First-principles data

| Crystal | Case | Functional | Result |
|---|---|---|---|
| the reactant complex of the gas-phase ligand exchange BHCl2 + BH3 → BH2Cl + BH2Cl | singlet | ωB97X-D3(BJ) | r(B–Cl) for the bond made in the reaction 3.06 Å; bond order (Mayer) of the B–Cl bond formed on going from reactants to products 0.02 |
| ligand-exchange reaction BCl₃ + Si(CH₃)₃[N(CH₃)₂] → BCl₂N(CH₃)₂ + SiCl(CH₃)₃ in the gas phase | - | ωB97X-D3(BJ) | reacting B-Cl bond length in reactant 1 1.74 Å; Mayer bond order in reactant 1 of the B–Cl bond involved in the reaction 1.33; Hirshfeld charge of B in the first reactant 0.16 e; Si–N bond length (reacting bond, second reactant) 1.74 Å; Mayer bond order of the reacting Si-N bond in the second reactant 1.07; Si Hirshfeld charge (reactant 2) 0.41 e |